Calculated properties

C16H15BrN2O [No. 2] by r²SCAN+rVV10 -> electron effective mass m_e* at 13° to [11−1] 4.9 m_e, electron effective mass at 20° from the normal to the bc plane 8.6 m_e, electron effective mass m_e* at 17° to [1−1−1] 41 m_e
Cs2Cd2S3 [C2/m] by r²SCAN+rVV10 -> electron effective mass m_e* at 9° from a 0.26 m_e, m_e*[010] 0.28 m_e, effective mass of electrons at an angle of 9° to the normal of the ab plane 0.43 m_e
Ce3 Cs3 Se8 Th1 [No. 166] by r²SCAN+rVV10 -> conduction-band effective mass parallel to the ab plane 7.7 m_e, effective mass of electrons along the crystallographic c axis 13 m_e
F6 Ga1 Hg1 Tl1 [No. 149] by DFT-r2SCAN -> conduction-band effective mass parallel to the ab plane 0.74 m_e, effective mass of electrons along the crystallographic c axis 0.86 m_e
NaLa2InSe4 [P2/m] by r²SCAN+rVV10 -> electron effective mass m_e* at 3° to [10−1] 0.73 m_e, m_e*[010] 0.75 m_e, electron effective mass m_e* at 2° to [101] 0.86 m_e
Al1 Ba2 Li1 S4 [No. 11] by r²SCAN+rVV10 -> effective mass of electrons along the crystallographic c axis 0.35 m_e, electron effective mass perpendicular to the bc plane 0.52 m_e, m_e*[010] 0.86 m_e
As4 K7 Ta1 [No. 31] by r²SCAN+rVV10 -> electron effective mass along a 1.7 m_e, effective mass of electrons along the crystallographic c axis 1.9 m_e, m_e*[010] 6.1 m_e
Bi1 Cl6 Mn1 Na1 [No. 163] by r²SCAN+U+rVV10 -> conduction-band effective mass parallel to the ab plane 1.1 m_e, effective mass of electrons along the crystallographic c axis 25 m_e
Cl1 Se2 Th1 Tl1 [No. 11] by r²SCAN+rVV10 -> m_e*[010] 0.86 m_e, electron effective mass along a 1.4 m_e
Br2 Cl2 Pd1 Rb2 [No. 25] by r²SCAN+rVV10 -> m_e*[010] 0.70 m_e, effective mass of electrons along the crystallographic c axis 0.74 m_e, electron effective mass along a 9.8 m_e
Au1 F6 Sr1 [No. 2] by DFT-r2SCAN -> electron effective mass m_e* at 6° to [011] 16 m_e, electron effective mass m_e* at 12° to [01−1] 36 m_e, electron effective mass at 6° from the normal to the bc plane 39 m_e
Ca4 Sb2 Te1 [No. 122] by r²SCAN+rVV10 -> conduction-band effective mass parallel to the ab plane 1.4 m_e, effective mass of electrons along the crystallographic c axis 1.4 m_e
C15H13Cl2N5Zn [No. 15] by r²SCAN+rVV10 -> m_e*[010] 4.5 m_e, electron effective mass m_e* at 11° to [101] 6.8 m_e, electron effective mass m_e* at 20° to [10−1] 24 m_e
C7H3NO4Zn [No. 33] by r²SCAN+rVV10 -> electron effective mass along a 4.2 m_e, effective mass of electrons along the crystallographic c axis 5.2 m_e, m_e*[010] 16 m_e
As1 Cl2 I1 Zn3 [No. 6] by r²SCAN+rVV10 -> m_e*[010] 0.22 m_e, electron effective mass at 2° from the normal to the bc plane 0.23 m_e, electron effective mass in a direction tilted 2 degrees from the c axis 0.30 m_e
Cu2 Mo1 Te4 [No. 121] by r²SCAN+rVV10 -> conduction-band effective mass parallel to the ab plane 1.0 m_e, effective mass of electrons along the crystallographic c axis 1.4 m_e
ordered W0.5Mo0.5Te0.5Se1.5 [No. 156] by r²SCAN+rVV10 -> conduction-band effective mass parallel to the ab plane 0.51 m_e
In1 Pb8 Rb5 [No. 166] by DFT-r2SCAN -> conduction-band effective mass parallel to the ab plane 0.20 m_e, effective mass of electrons along the crystallographic c axis 1.7 m_e
C12H11N2O8V [P21/m] by r²SCAN+rVV10 -> m_e*[010] 1.7 m_e, electron effective mass along a 3.0 m_e
C5H9Cl2N3 [No. 14] by r²SCAN+rVV10 -> electron effective mass in a direction tilted 2 degrees from the c axis 3.7 m_e, m_e*[010] 5.7 m_e
Br8 Ga1 Np1 Sn2 [No. 10] by r²SCAN+rVV10 -> m_e*[010] 26 m_e, electron effective mass m_e* at 8° to [10−1] 35 m_e, electron effective mass m_e* at 10° to [101] 44 m_e
C12H13BrO3 [No. 4] by r²SCAN+rVV10 -> electron effective mass along a 4.7 m_e, m_e*[010] 4.8 m_e
C10H10N2O4 [P-1] by r²SCAN+rVV10 -> m_e* at 19° from b 2.8 m_e, electron effective mass at 20° from the normal to the bc plane 5.1 m_e, effective mass of electrons at an angle of 9° to the normal of the ab plane 10 m_e
NaYO2 (sodium yttrium oxide) [No. 166] by DFT-r2SCAN -> conduction-band effective mass parallel to the ab plane 0.80 m_e, effective mass of electrons along the crystallographic c axis 1.1 m_e
Ca1 O6 Rh2 [No. 162] by DFT-r2SCAN -> conduction-band effective mass parallel to the ab plane 2.6 m_e, effective mass of electrons along the crystallographic c axis 5.4 m_e
Co1 O5 Rb6 Zn1 [No. 8] by r²SCAN+U -> electron effective mass m_e* at 8° to [101] 0.41 m_e, m_e*[010] 0.42 m_e, electron effective mass m_e* at 6° to [10−1] 0.51 m_e
Sr6La2Al5Ta3O24 [R-3m] by DFT-r2SCAN -> conduction-band effective mass parallel to the ab plane 1.2 m_e, effective mass of electrons along the crystallographic c axis 2.8 m_e
LiDyW2O8 (lithium dysprosium double tungstate) [No. 13] by DFT-r2SCAN -> m_e*[010] 3.5 m_e, electron effective mass at 3° from the normal to the bc plane 4.9 m_e, electron effective mass in a direction tilted 3 degrees from the c axis 12 m_e
F6 Mn1 Na1 Sc1 [No. 102] by r²SCAN+U -> conduction-band effective mass parallel to the ab plane 3.5 m_e, effective mass of electrons along the crystallographic c axis 3.4 m_e
Cr1 I12 Zr6 [No. 148] by r²SCAN+rVV10 -> conduction-band effective mass parallel to the ab plane 6.9 m_e, effective mass of electrons along the crystallographic c axis 0.91 m_e
Cl6 Ga1 Tl1 Zr1 [No. 163] by r²SCAN+rVV10 -> conduction-band effective mass parallel to the ab plane 6.3 m_e, effective mass of electrons along the crystallographic c axis 2.6 m_e
C9H12O8Zn [No. 2] by r²SCAN+rVV10 -> electron effective mass m_e* at 3° from a 1.5 m_e, electron effective mass in a direction tilted 19 degrees from the c axis 9.7 m_e, effective electron mass at 20° to the b* axis 23 m_e